Relaxed structures from a DFT study of interstitial O at the Σ3 (112)[1-10] symmetric tilt grain boundary in CsCl-type NiAl

They can include metastable forms and reference structures, such as a clean host or a free molecule. Learned potentials proposed many of the starting structures, and made any amorphous part.

A slab (88 Al, 88 Ni and 1 O atoms), relaxed in r2SCAN with the first 24 atoms held:
177
Lattice="8.0999 4.9602 0 -8.0999 4.9602 0 0 0 37.57" pbc="T T F"
Al -3.037 2.486 18.064
Al 1.013 2.486 18.064
Ni -7.087 4.933 18.107
Ni -3.037 4.933 18.107
Ni 1.013 4.933 18.107
Ni 5.063 4.933 18.107
Al -3.037 7.446 18.064
Al 1.013 7.446 18.064
Al -1.012 0.849 19.371
Ni -5.062 3.335 19.375
Ni -1.012 3.335 19.375
Ni 3.038 3.335 19.375
Al -5.062 5.809 19.371
Al -1.012 5.809 19.371
Al 3.038 5.809 19.371
Ni -1.012 8.295 19.375
Ni -7.087 4.955 20.629
Ni -3.037 4.955 20.629
Ni 1.013 4.955 20.629
Ni 5.063 4.955 20.629
Al -3.037 2.508 20.678
Al 1.013 2.507 20.678
Al -3.037 7.468 20.678
Al 1.013 7.468 20.678
O 1.831 2.808 5.757
Al 1.027 4.215 6.446
Ni 0.785 1.408 6.533
Al -3.028 4.104 6.521
Al 5.084 4.117 6.498
Al 1.004 9.003 6.511
Ni -3.003 6.526 6.649
Ni 5.066 6.536 6.672
Ni 1.022 6.567 6.684
Al 2.97 2.466 7.181
Al -1.01 7.433 7.528
Al 3.053 7.447 7.524
Al -1.047 2.486 7.586
Ni -5.058 4.984 7.603
Ni -0.967 4.96 7.609
Ni 7.081 4.966 7.622
Ni 3.061 5 7.675
Al 1.013 0.827 8.793
Ni -3.038 3.284 8.842
Ni 1.025 3.325 8.787
Ni 5.049 3.29 8.771
Al -3.032 5.762 8.824
Ni 1.015 8.251 8.831
Al 1.031 5.78 8.868
Al 5.072 5.769 8.868
Ni -5.071 6.682 9.838
Al -5.068 4.169 9.932
Al 3.043 4.156 9.947
Ni -1.015 6.629 9.941
Al -1.025 9.099 9.942
Ni -0.998 1.678 9.977
Al -1.005 4.144 9.952
Ni 3.045 6.656 9.97
Al 1.03 2.478 11.12
Ni -3.038 4.948 11.137
Ni -7.101 4.954 11.121
Al -3.051 7.435 11.114
Al 1.006 7.442 11.149
Al -3.029 2.477 11.156
Ni 1.018 4.949 11.164
Ni 5.064 4.948 11.172
Al -1.007 0.827 12.305
Ni -5.062 3.317 12.27
Ni -0.994 3.299 12.288
Ni 3.04 3.31 12.282
Al -5.066 5.804 12.257
Al -1.018 5.79 12.294
Al 3.041 5.799 12.307
Ni -1.029 8.258 12.28
Ni 1.023 1.668 13.472
Al -3.035 4.144 13.461
Al 1.018 4.141 13.474
Al 5.062 4.141 13.475
Ni -3.045 6.628 13.467
Ni 1.008 6.626 13.48
Ni 5.069 6.628 13.495
Al 1.01 9.104 13.456
Al -1.005 2.485 14.648
Al 3.04 2.488 14.643
Ni -5.063 4.976 14.612
Ni -1.013 4.967 14.627
Ni 3.039 4.975 14.639
Ni 7.091 4.971 14.637
Al -1.016 7.444 14.644
Al 3.036 7.452 14.642
Al 1.017 0.832 15.803
Ni -3.036 3.328 15.786
Ni 1.017 3.329 15.794
Ni 5.063 3.327 15.792
Al -3.039 5.792 15.802
Al 1.01 5.794 15.808
Al 5.064 5.793 15.812
Ni 1.011 8.291 15.786
Ni -1.01 1.65 17.018
Al -5.062 4.144 16.979
Al -1.012 4.142 16.985
Al 3.038 4.143 16.988
Ni -5.062 6.614 17.019
Ni -1.014 6.611 17.019
Ni 3.037 6.614 17.016
Al -1.011 9.101 16.987
Ni -1.012 1.668 21.723
Ni -5.062 6.628 21.723
Ni -1.012 6.628 21.723
Ni 3.038 6.628 21.723
Al -5.062 4.159 21.757
Al -1.012 4.159 21.757
Al 3.038 4.16 21.757
Al -1.012 9.12 21.757
Al 1.014 0.849 22.933
Al -3.036 5.809 22.933
Al 1.014 5.809 22.933
Al 5.063 5.809 22.933
Ni -3.036 3.346 22.957
Ni 1.014 3.346 22.957
Ni 5.063 3.346 22.957
Ni 1.014 8.306 22.957
Al -1.011 2.503 24.09
Al 3.039 2.503 24.09
Ni -5.061 4.989 24.106
Ni -1.011 4.989 24.106
Ni 3.039 4.989 24.106
Ni 7.089 4.989 24.106
Al -1.011 7.463 24.09
Al 3.039 7.463 24.09
Ni 1.014 1.688 25.272
Al -3.036 4.168 25.287
Al 1.014 4.167 25.287
Al 5.064 4.168 25.287
Ni -3.036 6.648 25.272
Ni 1.014 6.648 25.272
Ni 5.064 6.648 25.272
Al 1.014 9.128 25.287
Al -1.011 0.847 26.434
Ni -5.061 3.312 26.431
Ni -1.011 3.312 26.431
Ni 3.039 3.312 26.431
Al -5.061 5.807 26.434
Al -1.011 5.807 26.434
Al 3.039 5.807 26.434
Ni -1.011 8.273 26.431
Al -3.036 2.52 27.634
Al 1.013 2.52 27.633
Ni -7.086 5.017 27.626
Ni -3.036 5.017 27.626
Ni 1.014 5.017 27.626
Ni 5.064 5.017 27.626
Al -3.037 7.48 27.634
Al 1.014 7.48 27.633
Al -5.062 4.143 28.73
Al -1.012 4.143 28.73
Al 3.038 4.143 28.73
Al -1.012 9.103 28.73
Ni -1.011 1.664 28.763
Ni -5.061 6.624 28.763
Ni -1.011 6.624 28.763
Ni 3.038 6.624 28.763
Ni -3.037 3.357 29.966
Ni 1.012 3.357 29.966
Ni 5.062 3.357 29.966
Ni 1.013 8.317 29.966
Al 1.013 0.856 30.068
Al -3.037 5.816 30.068
Al 1.013 5.816 30.068
Al 5.063 5.816 30.068
Ni -5.062 4.912 30.917
Ni -1.012 4.912 30.917
Ni 3.038 4.912 30.917
Ni 7.088 4.912 30.917
Al -1.012 2.481 31.066
Al 3.038 2.481 31.067
Al -1.012 7.441 31.066
Al 3.038 7.441 31.066

A slab (88 Al, 88 Ni and 1 O atoms), relaxed in r2SCAN with the first 24 atoms held:
177
Lattice="8.0999 4.9602 0 -8.0999 4.9602 0 0 0 37.57" pbc="T T F"
Al -3.037 2.486 18.064
Al 1.013 2.486 18.064
Ni -7.087 4.933 18.107
Ni -3.037 4.933 18.107
Ni 1.013 4.933 18.107
Ni 5.063 4.933 18.107
Al -3.037 7.446 18.064
Al 1.013 7.446 18.064
Al -1.012 0.849 19.371
Ni -5.062 3.335 19.375
Ni -1.012 3.335 19.375
Ni 3.038 3.335 19.375
Al -5.062 5.809 19.371
Al -1.012 5.809 19.371
Al 3.038 5.809 19.371
Ni -1.012 8.295 19.375
Ni -7.087 4.955 20.629
Ni -3.037 4.955 20.629
Ni 1.013 4.955 20.629
Ni 5.063 4.955 20.629
Al -3.037 2.508 20.678
Al 1.013 2.507 20.678
Al -3.037 7.468 20.678
Al 1.013 7.468 20.678
O 3.038 3.844 6.159
Al -3.034 4.119 6.497
Al 1.174 4.141 6.459
Al 4.902 4.142 6.459
Al 1.011 9.079 6.497
Ni 0.965 1.55 6.686
Ni -2.987 6.511 6.687
Ni 0.992 6.579 6.678
Ni 5.086 6.58 6.677
Al -1.001 2.505 7.514
Al 3.039 2.455 7.485
Al -1.022 7.465 7.514
Al 3.039 7.521 7.492
Ni -5.062 5.001 7.61
Ni -0.962 4.983 7.569
Ni 7.039 4.983 7.568
Ni 3.038 5.164 7.738
Ni -3.015 3.316 8.813
Ni 1.005 3.285 8.771
Ni 5.071 3.285 8.77
Ni 0.992 8.276 8.814
Al 0.997 0.812 8.851
Al -3.02 5.772 8.851
Al 0.994 5.787 8.859
Al 5.083 5.788 8.858
Al 3.039 4.145 9.95
Al -5.061 4.156 9.936
Al -1.004 4.155 9.938
Ni 3.039 6.637 9.921
Ni -5.061 6.663 9.936
Al -1.019 9.116 9.937
Ni -1.016 1.693 9.957
Ni -1.006 6.653 9.957
Al -3.04 2.487 11.141
Al 1.013 2.487 11.131
Ni -7.091 4.957 11.145
Ni -3.03 4.957 11.145
Ni 1.002 4.954 11.149
Ni 5.077 4.955 11.149
Al -3.036 7.447 11.131
Al 1.018 7.447 11.141
Al -1.01 0.842 12.299
Ni -5.061 3.311 12.275
Ni -1.009 3.317 12.29
Ni 3.039 3.313 12.278
Al -5.061 5.799 12.288
Al -1.012 5.802 12.299
Al 3.039 5.8 12.288
Ni -1.013 8.276 12.29
Ni 1.015 1.672 13.479
Al -3.038 4.15 13.467
Al 1.016 4.15 13.468
Al 5.061 4.15 13.468
Ni -3.038 6.632 13.479
Ni 1.014 6.639 13.486
Ni 5.064 6.639 13.486
Al 1.016 9.11 13.467
Al -1.011 2.493 14.647
Al 3.039 2.494 14.643
Ni -5.061 4.983 14.636
Ni -1.01 4.977 14.633
Ni 3.039 4.977 14.629
Ni 7.088 4.977 14.631
Al -1.011 7.453 14.647
Al 3.039 7.454 14.643
Al 1.013 0.836 15.807
Ni -3.037 3.333 15.79
Ni 1.014 3.331 15.789
Ni 5.064 3.331 15.789
Al -3.036 5.796 15.807
Al 1.015 5.796 15.808
Al 5.062 5.796 15.808
Ni 1.015 8.293 15.79
Ni -1.012 1.653 17.016
Al -5.062 4.144 16.987
Al -1.012 4.143 16.987
Al 3.038 4.144 16.985
Ni -5.062 6.614 17.017
Ni -1.012 6.612 17.016
Ni 3.038 6.614 17.018
Al -1.011 9.104 16.986
Ni -1.012 1.668 21.723
Ni -5.062 6.629 21.723
Ni -1.012 6.629 21.722
Ni 3.038 6.629 21.723
Al -5.062 4.16 21.757
Al -1.012 4.16 21.757
Al 3.038 4.16 21.757
Al -1.012 9.12 21.757
Al 1.013 0.85 22.933
Al -3.037 5.81 22.933
Al 1.013 5.81 22.933
Al 5.063 5.81 22.933
Ni -3.036 3.346 22.957
Ni 1.014 3.347 22.956
Ni 5.063 3.347 22.956
Ni 1.014 8.307 22.957
Al -1.011 2.503 24.09
Al 3.038 2.503 24.09
Ni -5.061 4.99 24.106
Ni -1.011 4.99 24.105
Ni 3.039 4.989 24.106
Ni 7.089 4.99 24.105
Al -1.012 7.463 24.089
Al 3.038 7.463 24.09
Ni 1.014 1.688 25.271
Al -3.036 4.168 25.286
Al 1.014 4.168 25.286
Al 5.064 4.168 25.286
Ni -3.037 6.649 25.272
Ni 1.013 6.649 25.271
Ni 5.063 6.649 25.271
Al 1.013 9.128 25.286
Al -1.012 0.848 26.433
Ni -5.062 3.314 26.431
Ni -1.012 3.313 26.431
Ni 3.038 3.313 26.431
Al -5.062 5.808 26.434
Al -1.012 5.808 26.433
Al 3.038 5.808 26.433
Ni -1.012 8.274 26.431
Al -3.037 2.521 27.633
Al 1.013 2.521 27.633
Ni -7.086 5.018 27.626
Ni -3.037 5.018 27.626
Ni 1.013 5.018 27.626
Ni 5.064 5.018 27.626
Al -3.037 7.481 27.633
Al 1.013 7.481 27.633
Al -5.062 4.144 28.73
Al -1.012 4.144 28.73
Al 3.038 4.144 28.73
Al -1.012 9.104 28.73
Ni -1.012 1.665 28.763
Ni -5.062 6.625 28.763
Ni -1.012 6.625 28.763
Ni 3.038 6.625 28.763
Ni -3.038 3.358 29.966
Ni 1.012 3.358 29.966
Ni 5.062 3.358 29.966
Ni 1.012 8.318 29.966
Al 1.013 0.857 30.067
Al -3.037 5.817 30.068
Al 1.013 5.817 30.067
Al 5.063 5.817 30.067
Ni -5.062 4.914 30.918
Ni -1.012 4.913 30.917
Ni 3.038 4.914 30.917
Ni 7.088 4.913 30.917
Al -1.013 2.482 31.066
Al 3.037 2.482 31.066
Al -1.013 7.442 31.066
Al 3.037 7.442 31.066

A slab (88 Al, 88 Ni and 1 O atoms), relaxed in r2SCAN with the first 24 atoms held:
177
Lattice="8.0999 4.9602 0 -8.0999 4.9602 0 0 0 37.57" pbc="T T F"
Al -3.037 2.486 18.064
Al 1.013 2.486 18.064
Ni -7.087 4.933 18.107
Ni -3.037 4.933 18.107
Ni 1.013 4.933 18.107
Ni 5.063 4.933 18.107
Al -3.037 7.446 18.064
Al 1.013 7.446 18.064
Al -1.012 0.849 19.371
Ni -5.062 3.335 19.375
Ni -1.012 3.335 19.375
Ni 3.038 3.335 19.375
Al -5.062 5.809 19.371
Al -1.012 5.809 19.371
Al 3.038 5.809 19.371
Ni -1.012 8.295 19.375
Ni -7.087 4.955 20.629
Ni -3.037 4.955 20.629
Ni 1.013 4.955 20.629
Ni 5.063 4.955 20.629
Al -3.037 2.508 20.678
Al 1.013 2.507 20.678
Al -3.037 7.468 20.678
Al 1.013 7.468 20.678
O -7.096 5.35 5.292
Al 1.015 8.969 6.354
Al -3.04 4.114 6.522
Al 1.011 4.134 6.495
Al 5.062 4.113 6.523
Ni 1.01 1.663 6.556
Ni -3.047 6.542 6.673
Ni 1.012 6.532 6.655
Ni 5.07 6.541 6.672
Al -1.024 2.5 7.527
Al 3.047 2.498 7.528
Al -1.027 7.455 7.503
Al 3.052 7.454 7.503
Ni -1.004 4.999 7.61
Ni 3.027 4.998 7.61
Ni -5.043 4.988 7.676
Ni 7.067 4.989 7.675
Ni 1.013 8.305 8.708
Al 1.013 0.832 8.805
Ni -3.024 3.28 8.841
Ni 1.012 3.279 8.75
Ni 5.049 3.279 8.841
Al 1.012 5.784 8.848
Al -3.033 5.764 8.852
Al 5.057 5.764 8.851
Al -5.069 4.146 9.947
Al -1.003 4.149 9.938
Al 3.029 4.148 9.938
Ni -1.007 6.653 9.936
Ni 3.032 6.652 9.936
Al -1.006 9.107 9.946
Ni -1.008 1.676 9.952
Ni -5.067 6.636 9.953
Al -3.037 2.467 11.147
Al 1.013 2.488 11.129
Ni -7.087 4.971 11.133
Ni 1.013 4.955 11.136
Al -3.037 7.428 11.147
Al 1.013 7.453 11.116
Ni -3.037 4.937 11.152
Ni 5.063 4.937 11.151
Al -1.01 0.835 12.296
Ni -5.068 3.307 12.28
Ni -1.013 3.31 12.28
Ni 3.039 3.31 12.28
Al -5.063 5.795 12.296
Al -1.008 5.797 12.289
Al 3.034 5.796 12.289
Ni -1.006 8.268 12.279
Ni 1.013 1.679 13.484
Al -3.038 4.14 13.47
Al 5.064 4.14 13.469
Al 1.013 4.152 13.461
Ni -3.037 6.623 13.485
Ni 1.013 6.643 13.48
Ni 5.063 6.623 13.485
Al 1.013 9.112 13.46
Al -1.012 2.489 14.645
Al 3.039 2.489 14.645
Ni -5.062 4.972 14.63
Ni -1.012 4.975 14.63
Ni 3.038 4.974 14.63
Ni 7.088 4.972 14.629
Al -1.011 7.45 14.644
Al 3.038 7.449 14.644
Al 1.013 0.835 15.806
Ni -3.037 3.327 15.791
Ni 1.013 3.332 15.787
Ni 5.064 3.327 15.791
Al -3.037 5.791 15.809
Al 1.013 5.795 15.805
Al 5.063 5.791 15.808
Ni 1.014 8.292 15.787
Ni -1.012 1.653 17.017
Al -5.062 4.143 16.986
Al -1.012 4.142 16.985
Al 3.038 4.142 16.985
Ni -5.062 6.613 17.017
Ni -1.012 6.611 17.017
Ni 3.038 6.611 17.017
Al -1.012 9.103 16.985
Ni -1.012 1.668 21.723
Ni -5.061 6.628 21.723
Ni -1.011 6.628 21.723
Ni 3.038 6.628 21.723
Al -5.061 4.159 21.758
Al -1.012 4.159 21.757
Al 3.038 4.159 21.757
Al -1.012 9.12 21.758
Al 1.014 0.849 22.933
Al -3.036 5.809 22.933
Al 1.014 5.809 22.933
Al 5.064 5.809 22.933
Ni -3.036 3.345 22.957
Ni 1.014 3.345 22.957
Ni 5.064 3.345 22.957
Ni 1.014 8.306 22.957
Al -1.011 2.502 24.09
Al 3.039 2.502 24.09
Ni -5.061 4.988 24.107
Ni -1.011 4.988 24.106
Ni 3.039 4.989 24.106
Ni 7.089 4.989 24.106
Al -1.011 7.462 24.09
Al 3.039 7.462 24.09
Ni 1.014 1.687 25.272
Al -3.036 4.167 25.287
Al 1.014 4.167 25.287
Al 5.064 4.167 25.287
Ni -3.036 6.647 25.272
Ni 1.014 6.647 25.272
Ni 5.064 6.647 25.272
Al 1.014 9.127 25.287
Al -1.011 0.847 26.434
Ni -5.061 3.312 26.432
Ni -1.011 3.312 26.432
Ni 3.039 3.312 26.432
Al -5.061 5.807 26.434
Al -1.011 5.807 26.434
Al 3.039 5.807 26.434
Ni -1.011 8.272 26.432
Al -3.036 2.519 27.634
Al 1.014 2.519 27.634
Ni -7.085 5.016 27.627
Ni -3.035 5.017 27.627
Ni 1.015 5.016 27.627
Ni 5.065 5.017 27.627
Al -3.036 7.479 27.634
Al 1.014 7.479 27.634
Al -5.061 4.142 28.731
Al -1.011 4.142 28.731
Al 3.039 4.142 28.731
Al -1.011 9.102 28.731
Ni -1.011 1.663 28.764
Ni -5.061 6.623 28.764
Ni -1.011 6.623 28.764
Ni 3.039 6.623 28.764
Ni -3.037 3.356 29.968
Ni 1.013 3.356 29.967
Ni 5.063 3.356 29.967
Ni 1.013 8.316 29.967
Al 1.014 0.855 30.069
Al -3.036 5.815 30.069
Al 1.014 5.815 30.069
Al 5.064 5.815 30.069
Ni -5.061 4.911 30.919
Ni -1.011 4.911 30.919
Ni 3.039 4.911 30.919
Ni 7.089 4.911 30.919
Al -1.011 2.48 31.067
Al 3.038 2.48 31.067
Al -1.011 7.44 31.067
Al 3.039 7.44 31.067

A slab (88 Al, 88 Ni and 1 O atoms), relaxed in r2SCAN with the first 24 atoms held:
177
Lattice="8.0999 4.9602 0 -8.0999 4.9602 0 0 0 37.57" pbc="T T F"
Al -3.037 2.486 18.064
Al 1.013 2.486 18.064
Ni -7.087 4.933 18.107
Ni -3.037 4.933 18.107
Ni 1.013 4.933 18.107
Ni 5.063 4.933 18.107
Al -3.037 7.446 18.064
Al 1.013 7.446 18.064
Al -1.012 0.849 19.371
Ni -5.062 3.335 19.375
Ni -1.012 3.335 19.375
Ni 3.038 3.335 19.375
Al -5.062 5.809 19.371
Al -1.012 5.809 19.371
Al 3.038 5.809 19.371
Ni -1.012 8.295 19.375
Ni -7.087 4.955 20.629
Ni -3.037 4.955 20.629
Ni 1.013 4.955 20.629
Ni 5.063 4.955 20.629
Al -3.037 2.508 20.678
Al 1.013 2.507 20.678
Al -3.037 7.468 20.678
Al 1.013 7.468 20.678
O -3.507 7.741 5.199
Al -4.561 6.539 5.826
Al 4.864 4.004 6.41
Al -2.972 4.063 6.491
Al 0.939 8.988 6.475
Ni 1.147 1.494 6.595
Al 1.198 3.992 6.616
Ni 5.081 6.493 6.641
Ni 1.004 6.463 6.679
Al -0.958 2.419 7.455
Ni -5.062 4.914 7.492
Ni 7.037 4.905 7.54
Al -1.021 7.369 7.541
Al 3.047 7.424 7.484
Ni -0.967 4.905 7.654
Ni 3.084 5.039 7.688
Ni 2.961 2.55 7.831
Al -3.103 5.878 8.657
Al 1.04 0.816 8.812
Ni -3.023 3.349 8.781
Ni 5.125 3.371 8.769
Al 5.093 5.821 8.845
Ni 1.029 8.248 8.805
Ni 0.9 3.284 8.923
Al 1.015 5.76 8.876
Ni -0.995 1.684 9.948
Al -5.048 4.141 9.908
Al 3.041 4.108 9.932
Ni -1.05 6.64 9.937
Ni 3.048 6.634 9.945
Al -0.987 9.116 9.921
Al -1.053 4.165 9.967
Ni -5.066 6.594 10.044
Al -3.033 2.496 11.125
Ni -7.074 4.93 11.129
Ni -3.057 4.988 11.094
Ni 5.081 4.958 11.123
Al 1.007 7.422 11.127
Al -3.036 7.452 11.118
Al 1.013 2.456 11.183
Ni 1.008 4.927 11.169
Al -1.003 0.828 12.291
Ni -5.064 3.289 12.261
Ni -1.018 3.307 12.3
Ni 3.048 3.302 12.299
Al -5.062 5.778 12.317
Al -1.025 5.794 12.29
Al 3.044 5.782 12.283
Ni -1.004 8.268 12.27
Al -3.045 4.148 13.448
Ni 1.009 1.654 13.508
Al 1.013 4.134 13.479
Al 5.072 4.146 13.46
Ni -3.036 6.634 13.478
Ni 1.012 6.612 13.47
Ni 5.068 6.629 13.462
Al 1.016 9.092 13.46
Ni -5.064 4.965 14.639
Ni -1.018 4.972 14.629
Ni 3.043 4.965 14.622
Ni 7.093 4.97 14.63
Al -1.009 7.447 14.638
Al 3.04 7.441 14.635
Al -1.019 2.486 14.65
Al 3.041 2.483 14.653
Al 1.013 0.826 15.816
Ni -3.042 3.334 15.785
Ni 1.012 3.323 15.794
Ni 5.068 3.33 15.787
Al -3.038 5.793 15.805
Al 1.014 5.789 15.804
Al 5.064 5.794 15.802
Ni 1.016 8.283 15.786
Ni -1.013 1.651 17.02
Al -5.062 4.139 16.988
Al -1.014 4.142 16.985
Al 3.039 4.143 16.983
Ni -5.062 6.611 17.022
Ni -1.011 6.612 17.014
Ni 3.038 6.611 17.014
Al -1.012 9.101 16.985
Ni -1.012 1.669 21.723
Ni -5.062 6.629 21.723
Ni -1.012 6.629 21.723
Ni 3.038 6.629 21.723
Al -5.062 4.16 21.757
Al -1.012 4.16 21.757
Al 3.038 4.16 21.757
Al -1.012 9.12 21.757
Al 1.013 0.85 22.933
Al -3.037 5.81 22.933
Al 1.013 5.81 22.933
Al 5.063 5.81 22.933
Ni -3.036 3.347 22.957
Ni 1.013 3.347 22.957
Ni 5.063 3.347 22.957
Ni 1.013 8.307 22.956
Al -1.012 2.504 24.09
Al 3.038 2.503 24.09
Ni -5.062 4.99 24.105
Ni -1.012 4.99 24.106
Ni 3.038 4.99 24.106
Ni 7.088 4.99 24.106
Al -1.012 7.464 24.09
Al 3.038 7.464 24.09
Ni 1.013 1.689 25.272
Al -3.037 4.169 25.287
Al 1.013 4.168 25.287
Al 5.063 4.169 25.287
Ni -3.037 6.649 25.271
Ni 1.013 6.649 25.272
Ni 5.063 6.649 25.272
Al 1.013 9.129 25.287
Al -1.012 0.849 26.434
Ni -5.062 3.314 26.431
Ni -1.012 3.314 26.431
Ni 3.038 3.313 26.431
Al -5.062 5.809 26.434
Al -1.012 5.809 26.434
Al 3.038 5.809 26.434
Ni -1.012 8.274 26.431
Al -3.037 2.521 27.633
Al 1.013 2.521 27.634
Ni -7.087 5.019 27.626
Ni -3.037 5.019 27.626
Ni 1.013 5.019 27.626
Ni 5.063 5.019 27.626
Al -3.037 7.481 27.633
Al 1.013 7.481 27.634
Al -5.063 4.145 28.73
Al -1.013 4.145 28.73
Al 3.037 4.145 28.73
Al -1.013 9.105 28.73
Ni -1.012 1.666 28.763
Ni -5.062 6.626 28.763
Ni -1.012 6.626 28.763
Ni 3.038 6.626 28.763
Ni -3.039 3.359 29.966
Ni 1.011 3.359 29.966
Ni 5.061 3.359 29.966
Ni 1.011 8.319 29.966
Al 1.012 0.858 30.068
Al -3.038 5.818 30.068
Al 1.012 5.818 30.068
Al 5.062 5.818 30.068
Ni -5.063 4.914 30.917
Ni -1.013 4.914 30.918
Ni 3.037 4.914 30.917
Ni 7.087 4.914 30.918
Al -1.013 2.483 31.067
Al 3.037 2.483 31.067
Al -1.013 7.443 31.067
Al 3.037 7.443 31.066

A slab (88 Al and 88 Ni atoms), relaxed in r2SCAN with the first 24 atoms held:
176
Lattice="8.0999 4.9602 0 -8.0999 4.9602 0 0 0 37.57" pbc="T T F"
Al -3.037 2.486 18.064
Al 1.013 2.486 18.064
Ni -7.087 4.933 18.107
Ni -3.037 4.933 18.107
Ni 1.013 4.933 18.107
Ni 5.063 4.933 18.107
Al -3.037 7.446 18.064
Al 1.013 7.446 18.064
Al -1.012 0.849 19.371
Ni -5.062 3.335 19.375
Ni -1.012 3.335 19.375
Ni 3.038 3.335 19.375
Al -5.062 5.809 19.371
Al -1.012 5.809 19.371
Al 3.038 5.809 19.371
Ni -1.012 8.295 19.375
Ni -7.087 4.955 20.629
Ni -3.037 4.955 20.629
Ni 1.013 4.955 20.629
Ni 5.063 4.955 20.629
Al -3.037 2.508 20.678
Al 1.013 2.507 20.678
Al -3.037 7.468 20.678
Al 1.013 7.468 20.678
Al -4.444 6.272 5.851
Al -2.977 4.093 6.421
Al 0.958 9.021 6.503
Ni 1.182 1.519 6.643
Al 1.179 4.024 6.584
Al 4.862 4.04 6.592
Ni 5.064 6.519 6.644
Ni 0.994 6.498 6.683
Al -0.961 2.428 7.451
Al -1.039 7.387 7.526
Al 3.038 7.464 7.498
Ni 3.085 2.625 7.63
Ni -0.956 4.917 7.647
Ni 7.024 4.917 7.561
Ni -5.126 4.914 7.68
Ni 3.027 5.098 7.682
Al -3.079 5.865 8.644
Ni -3.02 3.361 8.747
Al 0.99 0.807 8.834
Ni 1.003 8.247 8.834
Ni 0.971 3.26 8.874
Ni 5.14 3.335 8.867
Al 1.003 5.768 8.878
Al 5.078 5.819 8.851
Al 3.047 4.121 9.917
Al -1.026 4.154 9.945
Ni -5.07 6.624 9.936
Ni -1.038 6.643 9.94
Ni -1.009 1.697 9.954
Al -5.053 4.132 9.961
Ni 3.038 6.637 9.957
Al -0.997 9.123 9.95
Al -3.036 2.504 11.119
Ni -7.083 4.939 11.148
Ni -3.036 4.994 11.074
Ni 5.071 4.966 11.143
Al -3.045 7.446 11.141
Al 1.003 7.424 11.147
Al 1.019 2.462 11.162
Ni 1.011 4.929 11.163
Al -1.009 0.837 12.296
Ni -5.066 3.293 12.279
Ni -1.013 3.311 12.289
Ni 3.038 3.31 12.291
Al -5.055 5.792 12.283
Al -1.021 5.794 12.291
Al 3.039 5.787 12.29
Ni -1.009 8.271 12.291
Al -3.041 4.153 13.44
Ni 1.018 1.656 13.491
Al 1.012 4.136 13.476
Al 5.065 4.148 13.467
Ni -3.04 6.633 13.482
Ni 1.008 6.616 13.483
Ni 5.064 6.633 13.463
Al 1.017 9.097 13.468
Al -1.014 2.486 14.644
Al 3.039 2.485 14.647
Ni -5.059 4.969 14.625
Ni -1.016 4.971 14.626
Ni 3.038 4.969 14.631
Ni 7.092 4.971 14.631
Al -1.012 7.446 14.646
Al 3.039 7.444 14.642
Al 1.016 0.828 15.811
Ni -3.038 3.332 15.781
Ni 1.012 3.324 15.792
Ni 5.064 3.33 15.789
Al -3.038 5.792 15.805
Al 1.011 5.789 15.809
Al 5.064 5.795 15.803
Ni 1.015 8.286 15.79
Ni -1.012 1.651 17.019
Al -5.06 4.142 16.983
Al -1.014 4.142 16.983
Al 3.038 4.143 16.986
Ni -5.061 6.613 17.019
Ni -1.013 6.611 17.018
Ni 3.038 6.612 17.015
Al -1.012 9.102 16.985
Ni -1.012 1.668 21.723
Ni -5.062 6.628 21.723
Ni -1.012 6.629 21.723
Ni 3.038 6.628 21.722
Al -5.062 4.159 21.757
Al -1.012 4.16 21.757
Al 3.038 4.16 21.758
Al -1.012 9.12 21.757
Al 1.013 0.849 22.933
Al -3.037 5.81 22.933
Al 1.013 5.81 22.933
Al 5.063 5.81 22.933
Ni -3.037 3.346 22.957
Ni 1.013 3.346 22.957
Ni 5.063 3.346 22.957
Ni 1.013 8.306 22.957
Al -1.012 2.503 24.09
Al 3.038 2.503 24.09
Ni -5.062 4.989 24.106
Ni -1.012 4.989 24.106
Ni 3.038 4.989 24.106
Ni 7.088 4.99 24.106
Al -1.012 7.463 24.09
Al 3.038 7.463 24.09
Ni 1.013 1.688 25.272
Al -3.037 4.168 25.287
Al 1.013 4.168 25.287
Al 5.063 4.168 25.287
Ni -3.037 6.649 25.271
Ni 1.013 6.649 25.271
Ni 5.063 6.649 25.272
Al 1.013 9.128 25.287
Al -1.012 0.848 26.434
Ni -5.062 3.313 26.431
Ni -1.013 3.313 26.431
Ni 3.038 3.313 26.431
Al -5.062 5.808 26.433
Al -1.012 5.808 26.434
Al 3.038 5.808 26.434
Ni -1.012 8.274 26.431
Al -3.038 2.521 27.633
Al 1.012 2.521 27.634
Ni -7.087 5.018 27.626
Ni -3.037 5.018 27.626
Ni 1.013 5.018 27.626
Ni 5.063 5.018 27.626
Al -3.038 7.481 27.633
Al 1.012 7.481 27.633
Al -5.063 4.144 28.73
Al -1.013 4.144 28.73
Al 3.037 4.144 28.73
Al -1.013 9.104 28.73
Ni -1.013 1.665 28.764
Ni -5.063 6.625 28.763
Ni -1.013 6.625 28.763
Ni 3.037 6.625 28.763
Ni -3.039 3.358 29.966
Ni 1.011 3.358 29.966
Ni 5.061 3.358 29.966
Ni 1.011 8.318 29.966
Al 1.012 0.857 30.068
Al -3.038 5.817 30.068
Al 1.012 5.817 30.068
Al 5.062 5.817 30.068
Ni -5.063 4.913 30.917
Ni -1.013 4.913 30.917
Ni 3.037 4.913 30.917
Ni 7.087 4.913 30.917
Al -1.014 2.482 31.067
Al 3.036 2.482 31.067
Al -1.014 7.442 31.066
Al 3.036 7.442 31.067
